Calculations on a surface Hf atom (bonded to 6 O, and to N of the adsorbate; 1.8 Å below the adsorbate-free surface's top heavy atom) beside the adsorbed product of the step O-Hf(C5H5)(NMe2)2* + H2O → O-Hf(C5H5)(NMe2)(OH)* + HNMe2 (earlier: HfCp(NMe2)3 binds at O-H and loses NMe2 as HNMe2) on (-111)-oriented monoclinic HfO2 after surface hydroxylation (2.3 × 10¹⁴ terminal and 2.3 × 10¹⁴ bridging OH groups/cm²) (adsorbate coverage of 0.76 per nm²) with r2SCAN+rVV10 (remark: the product may have lower forms) yield a shortest Hf–O bond length of 2.09 Å, a maximum Hf–O bond length of 2.27 Å and a bond length between surface Hf and adsorbate N of 2.42 Å.